Calculations on a sheet of MnAlTe4 (P2/m) (1 layer) with rev-vdW-DF2+SOC (remark: doubtful) yield a near-Fermi-level density of states (DOS, window half-width ≈ 0.2 eV) of 0.406 states/eV per atom.

Calculations on V4W5 (C2/m) with HSE03 yield a near-Fermi-level density of states (DOS, window half-width ≈ 0.2 eV) of 0.623 states/eV per atom.

Calculations on the (1 0 1) face of LuPb2 (I4/mmm) (10.9 Å thick) with HSE06 hybrid DFT (remark: doubtful) yield a near-Fermi-level density of states (DOS, window half-width ≈ 0.2 eV) of 0.610 states/eV per atom.

Calculations on MgZr4Rh5 (P4/mmm) with r2SCAN meta-GGA yield a near-Fermi-level density of states (DOS, window half-width ≈ 0.2 eV) of 0.786 states/eV per atom.

Calculations on the (1 1 0) face of HfZr2Cu (P4/mmm) (8.9 Å thick) with optB88-vdW yield a near-Fermi-level density of states (DOS, window half-width ≈ 0.2 eV) of 1.316 states/eV per atom.

Calculations on WCr3 (Fm-3m) with r2SCAN meta-GGA yield a near-Fermi-level density of states (DOS, window half-width ≈ 0.2 eV) of 0.526 states/eV per atom.

With r2SCAN+D3(BJ), we obtain for the (10-10) face of Sc4AgCu2Ga (R-3m) (5.4 Å thick) a near-Fermi-level density of states (DOS, window half-width ≈ 0.2 eV) of 0.775 states/eV per atom.

Calculations on the (0001) surface of NbRu3 (P63/mmc) (6.5 Å film) with GGA-PBEsol yield a near-Fermi-level density of states (DOS, window half-width ≈ 0.2 eV) of 1.239 states/eV per atom.

Calculations on the (1 1 0) face of Sc5GeTe4 (I4/m) (12.9 Å thick) with optPBE-vdW yield a near-Fermi-level density of states (DOS, window half-width ≈ 0.2 eV) of 0.702 states/eV per atom.

With r2SCAN meta-GGA, we obtain for the (11-20) face of Ta4Al2CN (P-3m1) (4.5 Å thick) a near-Fermi-level density of states (DOS, window half-width ≈ 0.2 eV) of 0.435 states/eV per atom.

Calculations on the (1 0 1) face of Y3Ru2Ni (P4/mmm) (9.6 Å thick) with r2SCAN+rVV10 yield a near-Fermi-level density of states (DOS, window half-width ≈ 0.2 eV) of 0.629 states/eV per atom.

With mBEEF, we obtain for the (1 0 0) face of TiNb2Ga2 (P4/mbm) (13.6 Å thick) a near-Fermi-level density of states (DOS, window half-width ≈ 0.2 eV) of 0.930 states/eV per atom.

Calculations on the (1 0 0) face of Hf2TiN3 (P2_1/m) (5.4 Å thick) with GGA-PBEsol yield a near-Fermi-level density of states (DOS, window half-width ≈ 0.2 eV) of 0.457 states/eV per atom.

Calculations on the (0001) face of GaSb (R-3m) (14.2 Å thick) with HSE06 hybrid DFT yield a near-Fermi-level density of states (DOS, window half-width ≈ 0.2 eV) of 0.493 states/eV per atom.

With r2SCAN+SOC, we obtain for Mg6IrPd2 (P-3m1) a near-Fermi-level density of states (DOS, window half-width ≈ 0.2 eV) of 0.345 states/eV per atom.

With GGA-PBEsol, we obtain for the (11-20) face of NiBiTe (P3m1) (4.0 Å thick) (remark: doubtful) a near-Fermi-level density of states (DOS, window half-width ≈ 0.2 eV) of 0.667 states/eV per atom.

With HSE06 hybrid DFT, we obtain for the (100) surface of PdAu2Zn6 (C2/m) (8.3 Å film) (remark: doubtful) a near-Fermi-level density of states (DOS, window half-width ≈ 0.2 eV) of 0.297 states/eV per atom.

Calculations on the (110) surface of V2WRh (P4/mmm) (4.3 Å film) with GGA-PBEsol yield a near-Fermi-level density of states (DOS, window half-width ≈ 0.2 eV) of 1.052 states/eV per atom.

With BEEF-vdW, we obtain for the (10-10) face of SrLa2Cu6 (P6/mmm) (12.8 Å thick) a near-Fermi-level density of states (DOS, window half-width ≈ 0.2 eV) of 0.782 states/eV per atom.

Calculations on the (0 0 1) face of SrPdP (P2_13) (12.7 Å thick) with BLYP yield a near-Fermi-level density of states (DOS, window half-width ≈ 0.2 eV) of 0.408 states/eV per atom.

Calculations on the (1 0 0) face of Ti4N3 (I4/mmm) (4.2 Å thick) with HISS yield a near-Fermi-level density of states (DOS, window half-width ≈ 0.2 eV) of 0.294 states/eV per atom.

Calculations on VMn2Al5 (I4/mmm) with r2SCAN meta-GGA (remark: doubtful) yield a near-Fermi-level density of states (DOS, window half-width ≈ 0.2 eV) of 0.351 states/eV per atom, a spin polarization near EF of -38.65 % and a maximum atom-resolved spin moment of 2.613 μ_B.

With HISS, we obtain for the (10-10) surface of ScPdP (P-62m) (11.3 Å film) a near-Fermi-level density of states (DOS, window half-width ≈ 0.2 eV) of 0.379 states/eV per atom.

With HSE06 hybrid DFT, we obtain for the (110) surface of PdNiZnIn (F-43m) (8.7 Å film) a near-Fermi-level density of states (DOS, window half-width ≈ 0.2 eV) of 0.373 states/eV per atom.

With GGA-PBEsol, we obtain for the (1 1 0) face of MoPtPdNi (P4mm) (7.7 Å thick) a near-Fermi-level density of states (DOS, window half-width ≈ 0.2 eV) of 1.218 states/eV per atom.

With HSE06 hybrid DFT, we obtain for the (001) surface of La5SiTe4 (I4/m) (12.7 Å film) a near-Fermi-level density of states (DOS, window half-width ≈ 0.2 eV) of 0.426 states/eV per atom.

With r2SCAN meta-GGA, we obtain for a (100) film of CaPtAl (about 7 Å thick) a near-Fermi-level density of states (DOS, window half-width ≈ 0.2 eV) of 0.680 states/eV per atom.

With N12, we obtain for the (1 1 0) face of TiTaW2 (F-43m) (4.5 Å thick) a near-Fermi-level density of states (DOS, window half-width ≈ 0.2 eV) of 1.441 states/eV per atom.

Calculations on a sheet of MnNiS4 (C2/m) (2-layer stack) with DFT-LDA yield a near-Fermi-level density of states (DOS, window half-width ≈ 0.2 eV) of 0.472 states/eV per atom and a maximum atom-resolved spin moment of 2.552 μ_B.

With r2SCAN meta-GGA, we obtain for the (010) surface of Rh4NiZn (C2/m) (11.8 Å film) a near-Fermi-level density of states (DOS, window half-width ≈ 0.2 eV) of 1.537 states/eV per atom.

With TM, we obtain for a (100) film of Mg3Si2 (approx. thickness 8 Å, Li instead of the outermost Mg) a near-Fermi-level density of states (DOS, window half-width ≈ 0.2 eV) of 0.335 states/eV per atom.

With GGA-PBEsol, we obtain for the (1 0 0) face of ZrCoSi (Pnma) (6.4 Å thick) a near-Fermi-level density of states (DOS, window half-width ≈ 0.2 eV) of 0.779 states/eV per atom.